Crystal  Theory  Remark  Reaction energy with each species adsorbed separately [eV]
SiH₂Cl(ads) → SiHCl(ads) + H(ads) on the Mo(110) surface  optB88-vdW//rev-vdW-DF2  not checked against measurements  -0.42
c-[C(CH(CH₃)₂)CH₂CH₂CH(CH₃)CH₂CH₂]* → c-[C(CH(CH₃)₂)CH₂CH₂CH(CH₃)CH₂CH]* + H* on Ru(10-11)  optB88-vdW//rev-vdW-DF2  not checked against measurements  -0.67